Computed values

| formula | space group | experiment | functional | remark | formation energy from the elements [eV atom⁻¹] |
|---|---|---|---|---|---|
| TiSn2NbS8 | P3m1 | - | r2SCAN+rVV10 | doubtful: it includes the strain energy of another functional's geometry | -1.0 |
| α-nickel(II) sulfide | #194 | formation enthalpy -92.8 kJ/mol (NiAs type, 298 K) | PET-OMat-S (machine-learned potential) | - | -0.3 |